DFT results

formula, symmetry, method, B0 [GPa]
PrAg2Zn3, P6/mmm, r²SCAN, 89